First-principles data

| compound | theory | lg(k_f/s⁻¹) at 200 °C, site-normalised, unit coverages | lg(k_f/s⁻¹) at 300 °C, site-normalised, unit coverages | lg(k_f/s⁻¹) at 400 °C, site-normalised, unit coverages | log₁₀(k_−1/s⁻¹), reverse step, per site with θ = 1 for each reacting adsorbate, T = 300 °C |
|---|---|---|---|---|---|
| the reaction cyclo[C(CHC)CHCHCHCHCH]* + O* → cyclo[C(CHC)CHCCHCHCH]* + OH* on Ru(0001) | harmonic transition-state theory on RPBE//rev-vdW-DF2 | -5.2 | -2.0 | 0.2 | 6.3 |
| step in which adsorbed CH2C(O)CHC(CH)O and adsorbed O react to give adsorbed CH2C(O)CHC(C)O and adsorbed OH on Rh(211) | harmonic transition-state theory on RPBE//rev-vdW-DF2 | -0.6 | 1.8 | 3.6 | -2.7 |